Computed values

- Nb6FeRu5 (C2/m): DFT (r2SCAN) Fermi-level density of states 0.92 per eV per atom
- ScRuGa5 (P4/mmm): DFT (r2SCAN) Fermi-level density of states 0.33 per eV per atom
- ScPdPtAu (I-4m2): DFT (r2SCAN) Fermi-level density of states 0.30 per eV per atom
- BaSr3Ir (Pmn21): r2SCAN+rVV10 Fermi-level density of states 0.65 per eV per atom